DFT results

CuBS2 (P21) / DFT (r2SCAN) (remark: signs depend on the cell's orientation) / Pockels tensor component r52 1.67 pm/V / Pockels tensor component r41 1.11 pm/V
LuYO₂(O₂) (Cm) / DFT (r2SCAN) / mean vibrational wavenumber of the Lu sublattice 141 cm^-1 / mean vibrational wavenumber of the Y sublattice 205 cm^-1 / mean vibrational wavenumber of the O sublattice 429 cm^-1